Simulation summary

Crystal, Symmetry, Case, Functional, Mean atomic volume [A^3/atom]
ZrGeSi4N8, No. 82, -, PBE, 11.0
lead titanium manganese oxide (Pb2TiMnO6), No. 123, uniaxially strained by -2.4% along [110], CHGNet 0.3.0 (machine-learned potential), 12.1